Computed values

We ran DFT-PBEsol on γ-copper(I) iodide in No. 216 and found that its cell length a is 5.943 Å, its mass density is 6.027 g cm⁻³, its average nearest-neighbor distance is 2.573 Å and its avg. distance from I to its 4 NNs is 2.573 Å. Experiment gives it a = 6.055 Å (zinc blende) and a density of 5.63 g/cm³ (298 K).

When a (11-20)-oriented trigonal Bi2Mg2Sr surface in No. 164 (thickness t = 9.7 Å) is calculated with HSE06@PBE, the computed band-gap energy is 1.17 eV.

When a (010)-oriented monoclinic TiSc2SiO7 surface in No. 8 (thickness t = 12.9 Å) is calculated with DFT (LDA), the electron affinity (EA) is 2.72 eV.

When a freestanding sheet of rhombohedral ScSbSe2Te in No. 160 (1L) is calculated with DFT-r2SCAN, the computed band-gap energy is 0.82 eV.

When a (110)-oriented tetragonal ordered PbS0.5Se0.5 surface in No. 123 (thickness t = 11.9 Å) is calculated with r2SCAN+rVV10 (remark: doubtful: it includes the strain energy of another functional's geometry), the surface energy γ is 0.37 J m-2.

When a neutral H interstitial in ZnTe in F-43m (32-atom cell) is calculated with DFT-PBEsol (remark: doubtful), the total magnetization of the cell is 0.253 Bohr magnetons and the maximum site-projected spin moment is 0.070 Bohr magnetons.

When triclinic ordered NbAs0.5P0.5 in No. 1 is calculated with DFT-r2SCAN, the cell length a is 3.386 Å, the unit-cell edge length b is 6.287 Å and the c is 6.809 Å.

When trigonal SnC3Si12 in No. 156 is calculated with MACE-MPA-0 (machine-learned potential), the formation enthalpy is 0.27 eV atom⁻¹.

We ran vdW-DF-C09 on a Si substitutional on Al (site 2 of 2) in rhombohedral Al2GaInO6 in No. 146 (site fraction 1/8) (remark: doubtful: it includes the strain energy of another functional's geometry) and found that its substitutional energy is 2.84 eV.

We ran PBE+SOC on the (100) face of matlockite (PbFCl) in No. 129 (thickness t = 4.1 Å) and found that its VBM depth below vacuum is 7.18 eV.

When orthorhombic AlIn2Sc2N5 in No. 44 is calculated with DFT-PBEsol (remark: doubtful), the harmonic average of the effective mass of holes over crystal directions is 0.559 m₀.

When a sheet of MnBi2Te4 in R-3m (2 layers) is calculated with PBE+D3(BJ), the average nearest-neighbor distance is 2.971 Å, the out-of-plane distance between the outermost atoms is 24.32 Å and the average interlayer spacing is 13.49 Å.

We ran MACE-MPA-0 (machine-learned potential) on Ta8B3C in P422 and found that its formation enthalpy is -0.42 eV atom⁻¹.

When tetragonal Nb4CuLi11S16 in No. 121 is calculated with DFT-r2SCAN, the cell length a is 12.13 Å and the c is 11.78 Å.

When Al3Ga3As4Sb2 in Cm is calculated with DFT-r2SCAN, the average electron effective mass is 0.10 m₀.

When a neutral Mo vacancy (next to 4 S and 2 Se) in Mo2SSe3 in Imm2 (24-atom cell, from the pure elements) is calculated with r2SCAN+D3(BJ), the defect formation enthalpy ΔHf is 6.41 eV.

When the neutral Sr vacancy in orthorhombic strontium lanthanum gallate in No. 44 ((100)-oriented, in-plane biaxial strain of -1.5%, supercell size 35 atoms) is calculated with DFT-PBEsol (remark: doubtful: the moment doesn't fit the electron count, so bands are partly filled on this k-mesh), the total magnetization of the cell is 0.788 Bohr magnetons and the maximum site-projected spin moment is 0.098 Bohr magnetons.

When a (0001)-oriented ilmenite magnesium titanate surface (thickness t = 4.7 Å) is calculated with HSEsol, the computed band-gap energy is 3.42 eV. In the lab, bulk MgTiO3 (geikielite, R-3) shows a band gap of 3.7 eV.

We ran DFT-PBEsol on trigonal In2CS in No. 156 and found that its bulk modulus K is 75 GPa.

When monoclinic Ga5P2As2Sb in No. 8 is calculated with DFT-PBEsol, the harmonic average of the effective mass of holes over crystal directions is 0.103 m₀.

When the (11-20) surface of GeSi2C2Sn in P3m1 (3.5 Å film) is calculated with PBE+D3, the computed smallest direct gap is 0.804 eV.

When a (100)-oriented tetragonal dizirconium silicide surface in No. 140 (thickness t = 9.8 Å) is calculated with DFT-PBEsol, the work function φ is 2.93 eV.

When a (100)-oriented tetragonal Ru2YSi2 surface in No. 139 (thickness t = 8.3 Å) is calculated with DFT-r2SCAN, the surface energy γ is 2.41 J m-2.

We ran DFT-PBE on orthorhombic NiMnP in No. 62 and found that its density of electronic states g(E) within roughly 0.4 eV on either side of the Fermi level is 0.582 states/eV per atom, its spin polarisation near the Fermi level is -44.28 % and its maximum site-projected spin moment is 2.337 Bohr magnetons.